Formula, Symmetry, Functional, Volume [Å³/atom]
In2Al2P3As, R3m, GFN1-xTB (tight binding), 24.0
AgPd2Sn, Pmm2, PBEsol, 16.3